DFT results

## Tl<sub>2</sub>In<sub>2</sub>SeS<sub>3</sub> [Fmm2, no. 42]
the study of doping limits (r2SCAN+rVV10, against HSE06's band edges) results
p-type Fermi level limit above E<sub>v</sub>: -0.54 eV
n-type Fermi-level pinning position below the conduction band edge: -0.10 eV

## GaHf<sub>6</sub>N<sub>3</sub>(100) [P2<sub>1</sub>/m, no. 11]
DFT-r2SCAN results
surface energy σ: 1.82 J/m^2

## ordered MoTe<sub>1.5</sub>Se<sub>0.5</sub> [P3m1, no. 156]
r2SCAN+rVV10 results
net spin moment: 0.00 μB/atom

## GeSi<sub>11</sub>C<sub>12</sub> [P31m, no. 157]
r2SCAN+rVV10 results
density ρ: 3.49 g/cm3
decomposition energy ΔE<sub>d</sub> (compound minus competing phases): 31 meV per atom
cohesive energy: 6.50 eV per atom

## La3NiAlS7 [P63]
DFT-r2SCAN results
modulus of rigidity: 28 GPa
Young's modulus (Y): 73 GPa

## Al<sub>3</sub>BN<sub>4</sub> [Pmn2<sub>1</sub>, no. 31]
DFT-r2SCAN results
density ρ: 3.35 g/cm3
decomposition energy ΔE<sub>d</sub> (compound minus competing phases): 172 meV per atom
cohesive energy: 5.91 eV per atom

## Mn<sub>3</sub>GaC [Cmcm, no. 63]
DFT-r2SCAN results
maximum on-site magnetic moment: 2.96 μB
net magnetization: 1.66 T
abs((N_↑ − N_↓)/(N_↑ + N_↓)) at E<sub>F</sub>: 41 %
energy by which FM order is favored over the best competing order: 39 meV per magnetic atom
experiment: Mn3GaC (cubic perovskite, Pm-3m): saturation moment per atom 0.852 μB (ferromagnetic cubic phase); Mn3GaC (cubic perovskite type, Pm-3m): ordered moment 1.8 μB (for Mn, 4.2 K, antiferromagnetic state, neutron diffraction)

## Ag2HgSiO4 [Fmm2]
HSE06 with spin-orbit coupling where it matters, over all directions results
electron effective mass: 0.34 mₑ

## CaMoO<sub>4</sub> (calcium molybdenum oxide) [I4<sub>1</sub>/amd, no. 141]
DFT-r2SCAN results
bulk modulus B: 80 GPa
experiment: CaMoO4 (I41/a): bulk modulus 80 GPa

## ZnBe4Se5 [I-4]
DFT-r2SCAN results
modulus of rigidity: 50 GPa
Young's modulus (Y): 123 GPa

## Cs2MgHg2S4 [Ibam]
r2SCAN+rVV10 results
density ρ: 5.32 g/cm3
decomposition energy ΔE<sub>d</sub> (compound minus competing phases): -10 meV per atom
cohesive energy: 2.96 eV per atom

## La<sub>5</sub>Al<sub>3</sub>Ti<sub>3</sub>O<sub>18</sub> [P3, no. 143]
DFT-HSE06 results
theoretical bandgap: 4.27 eV

## Ca<sub>3</sub>Hf<sub>5</sub>Zr<sub>2</sub>N<sub>10</sub> [R-3m, no. 166]
DFT-r2SCAN results
net spin moment: 0.00 μB/atom

## Ga2SbAs [Pna21], (100) surface
the study of adsorption in HSE06+D4 (starting from r2SCAN+rVV10's structures) results
O adsorption energy (HSE06+D4): 1.07 eV
S adsorption energy (HSE06+D4): -0.26 eV
E<sub>ads</sub>(O) − E<sub>ads</sub>(S) (HSE06+D4): 1.33 eV

## Hf<sub>9</sub>Re<sub>4</sub>B [P6<sub>3</sub>/mmc, no. 194]
DFT-r2SCAN results
formation enthalpy: -0.38 eV per atom

## SrTiF<sub>6</sub> (strontium fluorotitanate) [P4<sub>2</sub>/mcm, no. 132]
DFT-r2SCAN results
density ρ: 3.70 g/cm3
decomposition energy ΔE<sub>d</sub> (compound minus competing phases): -71 meV per atom
cohesive energy: 5.38 eV per atom